First-principles data

Crystal & Case & Theory & Remark & Result \\
\hline
(101) surface of α-cristobalite SiO2 with 4.9 Q³ silanols per nm² & reaction O-ZrCl3* + H → O-ZrCl2* + HCl (ligand's removal by a hydrogen atom; following O-H* + ZrCl4 → O-ZrCl3* + HCl; the grafted Zr is bonded to one O and one OH of the surface), 1.63 nm² cell & r2SCAN+rVV10 & no other adsorption site was searched & ZPE correction to the pre-reaction adsorption energy 0.02 eV \\
hydroxylated monoclinic HfO2(-111), with 2.3 terminal OH and 2.3 bridging OH per nm² & reaction O-H* + AlCl3 → O-AlCl2* + HCl (first ligand exchange), 1.31 nm² cell & r2SCAN+rVV10 & other bonds change too & ZPE correction to the pre-reaction adsorption energy 0.07 eV; zero-point energy correction to the reaction energy (separated reactants to separated products) -0.08 eV \\
otherwise H-covered 4H-SiC(11-20) & reaction Al(CH3)3(g) → Al(CH3)2* + CH3* (dissociative adsorption; Al(CH3)2 goes to the C atom and CH3 to the Si atom) at two bonded surface atoms (bare Si and bare C), 1.07 nm² cell & r2SCAN+rVV10 & - & ZPE correction to the adsorption energy of the unreacted adsorbed state 0.01 eV; ZPE contribution to the overall reaction energy, from the separated reactants to the product 0.07 eV \\
2×1-reconstructed Si0.5Ge0.5(100) surface, one F per dimer atom & etch step F2(g) → F (on a further Ge) + F (on a further Si), with the surface's Si-Ge and Ge-F parted (the first reaction of F2 near the Si-Si back bond of (*Si)SiF3; once the site has reacted with 2 F2), at a site where one Si atom starts bonded to Si at 2.34, Si at 2.36, Si at 2.38, Ge at 2.40 Å, 1.22 nm² cell & r2SCAN+rVV10 & one random arrangement of the alloy & ZPE correction to the adsorption energy before reaction 0.03 eV; ZPE(product) − ZPE(separated reactants) 0.05 eV \\
Ge(111):Cl with one Cl per top Ge & etch step (*Ge)2GeCl2 + HCl(g) → (*Ge)GeCl3 + *GeH (HCl breaking the Ge-Ge back bond; once the site has reacted with 1 HCl), 1.25 nm² cell & r2SCAN+rVV10 & includes the strain of a crowded layer & ZPE correction to the adsorption energy before reaction 0.03 eV \\
unfunctionalized a-InGaZnO4 & reaction GaMe3 → GaMe2* + Me* (dissociative adsorption), 1.16 nm² cell & r2SCAN+rVV10 & one patch of a glass that a learned potential made & ZPE correction to the pre-reaction adsorption energy 0.05 eV; zero-point correction to the reaction energy (from the separated reactants to the product) 0.06 eV \\
Si(111):F with one F per top Si & etch step (*Si)3Si• + CH2F2(g) → (*Si)3SiF + CH2F(g) (the dangling bond taking F from CH2F2), 1.15 nm² cell & r2SCAN+rVV10 & - & ZPE correction to the adsorption energy before reaction 0.02 eV; zero-point energy correction to the reaction energy, from separated reactants to separated products -0.14 eV \\
β-phase Si3N4(0001) at coverages of 6.0 NH2 nm⁻² and 6.0 NH nm⁻² & reaction N-SiH2(NEt2)* + N → N-SiH2(NEtCHMe)* + NH (hydrogen abstraction by a radical; following N-H* + SiH2(NEt2)2 → N-SiH2(NEt2)* + HNEt2; the grafted Si is bonded to one NH of the surface), 1.50 nm² cell & r2SCAN+rVV10 & no other adsorption site was searched & ZPE correction to the pre-reaction adsorption energy 0.00 eV \\
bare C-type (bixbyite) In2O3(111) & etch step F2(g) → F (on 1 In and 1 O) + F (on 2 In) (F2 breaking its F-F bond), 1.78 nm² cell & r2SCAN+rVV10 & - & zero-point energy correction to the adsorption energy prior to reaction 0.02 eV; ZPE(product) − ZPE(separated reactants) 0.03 eV \\
anatase TiO2 (101) surface without adsorbates & etch step ClF3(g) → ClF2 (on 1 O) + F (on 1 Ti) (ClF3 breaking its Cl-F bond), 1.16 nm² cell & r2SCAN+rVV10 & - & zero-point energy correction to the adsorption energy prior to reaction 0.02 eV; ZPE(product) − ZPE(separated reactants) 0.01 eV \\
Ru(0001), with a quarter layer of O in hcp hollows (2×2) & etch step *Ru + *OH + HCl(g) → *Ru-Cl + H2O(g) (HCl turning OH into H2O; once the site has reacted with 1 HCl), 1.01 nm² cell & r2SCAN+rVV10 & - & ZPE correction to the adsorption energy before reaction 0.04 eV; zero-point energy correction to the reaction energy, from separated reactants to separated products 0.07 eV \\
hydroxylated α-Al2O3(0001) surface (15.3 bridging OH nm⁻²) & reaction O-H* + Ru(EtCp)(dmpd) → O-Ru(EtCp)* + Hdmpd (first ligand exchange; dmpd = 2,4-dimethylpentadienyl), 1.37 nm² cell & r2SCAN+rVV10 & - & ZPE correction to the adsorption energy of the unreacted adsorbed state 0.01 eV; zero-point energy correction to the reaction energy from the separated reactants to the separated products -0.04 eV \\